According to HSE12s, the (101) surface plane of calcium iron silicide CaFe2Si2 in I4/mmm (d_slab = 3.6 Å) (remark: doubtful: it includes the strain energy of another functional's geometry) has a surface energy per unit area of 1.50 J m⁻².
At the EAM (force field) level, the (11-20) surface plane of Pd2NiAu intermetallic in R-3m (d_slab = 9.6 Å) shows a surface energy per unit area of 1.53 J m⁻².